CoRhSb4 (space group Pc) / r2SCAN / mean distance from Rh to its 6 nearest neighbours 2.629 Å / mean distance from Co to its 6 nearest neighbours 2.572 Å